{"compound": "amorphous SiO2 with 4.1 OH per nm²", "system": "reaction O-[C4H12NSi]* + Ta(NMe2)5 → O-Ta(NMe2)4* + [C4H12NSi]NMe2 (Ta(NMe2)5 = pentakis(dimethylamido)tantalum) at a full inhibitor layer of bis(dimethylamino)dimethylsilane (bound by SiMe2(NMe2)2 + H* → SiC4H12N* + C2H7N; 2.1 per nm²), 1.45 nm² cell, gas at 10 Pa", "method": "transition-state theory on rev-vdW-DF2//r²SCAN+rVV10", "remark": "not checked against measurements; a higher saddle may lie on the way; an unconfirmed saddle; one patch of a glass that a learned potential made; the slab has a lower form; with estimated vibrations", "log10 of the rate constant of the reaction from the adsorbed state in s⁻¹ (250 °C)": -23.8}